We ran optB88-vdW//rev-vdW-DF2 on the surface reaction SiH3CH3_ad → SiH2CH3_ad + H_ad on Si-terminated NbSi2(10-12) in the presence of 6.5 coadsorbed Br per nm² (slab area 1.53 × 10⁻¹⁴ cm² per cell) (remark: the same calculation in rev-vdW-DF2 missed its lab check on clean surfaces' barriers; the surface itself rearranges; an adsorbed state may be short-lived) and found that its energy barrier for the surface reaction from the adsorbed initial state is 0.88 eV.